First-principles data

| compound | space group | theory | result |
|---|---|---|---|
| LiScGe2O6 | P2_1/c | r2SCAN meta-GGA | energy spacing of the two uppermost valence bands 0.00 eV |
| Fe3Pd5 | Cmmm | r2SCAN meta-GGA | magnetization 1.20 T; spin polarization at EF -56 % |